{"formula": "ZnSiO3", "sg": "Pbca", "xc": "r2SCAN", "square root of the a-axis mean-square displacement of Zn at 298 K [Å]": 0.077, "rms displacement of Zn along the b axis at 298 K [Å]": 0.094, "rms displacement of Zn along c at 298 K [Å]": 0.099, "square root of the a-axis mean-square displacement of Si at 298 K [Å]": 0.065, "rms displacement of Si along the b axis at 298 K [Å]": 0.067, "rms displacement of Si along c at 298 K [Å]": 0.075}